First-principles data

crystal  symmetry  case  method  remark  ΔE_rxn per atom removed (overall reaction) [eV]
α-AlF3(01-12) with an added AlF3 monomer  -  reaction Al* + 3 F* + 2 SiCl4(g) → AlFCl2(g) + 2 SiFCl3(g) at the added Al atom (originally bonded to 5 F), 1.92 nm² supercell  HSE06-D3(BJ)//r2SCAN+rVV10  r2SCAN+rVV10 missed its lab check on which materials etch  2.63
GaF3(01-12) carrying one additional GaF3 formula unit  -  reaction Ga* + 3 F* + 3 CH4(g) → Ga(CH3)3(g) + 3 HF(g) at the added Ga atom (originally bonded to 6 F), 2.01 nm² supercell  RPBE//r2SCAN+rVV10  r2SCAN+rVV10 missed its lab check on which materials etch  3.81
YF3 (010)  -  reaction Y* + 3 F* + 2 H(Me2amd)(g) → Y vacancy + YF(Me2amd)2(g) + 2 HF(g) (Me2amd = N,N'-dimethylacetamidinate) at a top Y atom (originally bonded to 8 F), 1.66 nm² supercell  RPBE//r2SCAN+rVV10  r2SCAN+rVV10 missed its lab check on which materials etch  4.33
fluorinated bixbyite In2O3(111), with 3.4 F per nm²  -  reaction In* + 3 F* + 3 Al(CH3)3(g) → In vacancy + In(CH3)3(g) + 3 AlF(CH3)2(g) at a top In atom (originally bonded to 3 O and 3 F), 1.78 nm² cell  ωB97M-V//r2SCAN+rVV10  r2SCAN+rVV10 missed its lab check on which materials etch  2.78
bulk Co  P63/mmc  etch reaction Co(s) + 2 HCl(g) + PMe3(g) → CoCl2(PMe3)(g) + H2(g)  RPBE//r2SCAN+rVV10  only r2SCAN+rVV10 has a lab check's verdict; another spin state is close in energy  -0.23
HfF4(100)  -  reaction Hf* + 4 F* + 3 Al(CH3)3(g) → Hf vacancy + HfF(CH3)3(g) + 3 AlF(CH3)2(g) at a top Hf atom (originally bonded to 6 F), 1.52 nm² cell  r2SCAN+rVV10  this method missed its lab check on which materials etch  4.37
ZnF2(110)  -  reaction Zn* + 2 F* + CH3OH(g) → Zn vacancy + ZnF(OCH3)(g) + HF(g) at a top Zn atom (originally bonded to 5 F), 1.65 nm² cell  RPBE//r2SCAN+rVV10  r2SCAN+rVV10 missed its lab check on which materials etch  2.21
β-ZrF4(100)  -  reaction Zr* + 4 F* + SiBr4(g) → Zr vacancy + ZrF3Br(g) + SiFBr3(g) at a top Zr atom (originally bonded to 6 F), 1.54 nm² cell  r2SCAN+rVV10  this method missed its lab check on which materials etch  3.08
bulk HfF4 crystal  C2/c  etch reaction HfF4(s) + HCl(g) → HfF3Cl(g) + HF(g)  rev-vdW-DF2//r2SCAN+rVV10  only r2SCAN+rVV10 has a lab check's verdict  2.18
LaF3 (0001)  -  reaction La* + 3 F* + 2 SiH4(g) → La vacancy + LaH2F(g) + 2 SiH3F(g) at a top La atom (originally bonded to 9 F), 1.33 nm² supercell  HSE06-D3(BJ)//r2SCAN+rVV10  r2SCAN+rVV10 missed its lab check on which materials etch  8.58
bulk InF3 crystal  R-3c  etch reaction InF3(s) + C2H6(g) → InF2(C2H5)(g) + HF(g)  rev-vdW-DF2//r2SCAN+rVV10  only r2SCAN+rVV10 has a lab check's verdict  3.28
bulk SnF4 crystal  I4/mmm  etch reaction SnF4(s) + HI(g) → SnF3I(g) + HF(g)  HSE06-D3(BJ)//r2SCAN+rVV10  only r2SCAN+rVV10 has a lab check's verdict  0.88
bulk NiCl2 crystal  R-3m  etch reaction NiCl2(s) + 2 CNCH3(g) → NiCl2(CNCH3)2(g)  ωB97M-V//r2SCAN+rVV10  only r2SCAN+rVV10 has a lab check's verdict; another spin state is close in energy  0.49
bulk Y2O3  Ia-3  etch reaction 1/2 Y2O3(s) + 3 HCl(g) + TMEDA(g) → YCl3(TMEDA)(g) + 1.5 H2O(g) (TMEDA = tetramethylethylenediamine)  rev-vdW-DF2//r2SCAN+rVV10  only r2SCAN+rVV10 has a lab check's verdict  -1.16
fluorinated α-Al2O3(0001), θ(F) = 15.3 nm⁻²  -  reaction Al* + 3 F* + 2 Zn(C2H5)2(g) → Al vacancy + AlF(C2H5)2(g) + 2 ZnF(C2H5)(g) at a top Al atom (originally bonded to 3 O and 3 F), 1.37 nm² supercell  RPBE//r2SCAN+rVV10  r2SCAN+rVV10 missed its lab check on which materials etch  3.68
bulk CaF2  Fm-3m  etch reaction CaF2(s) + 2 Hhfac(g) → Ca(hfac)2(g) + 2 HF(g)  r2SCAN+rVV10  -  2.93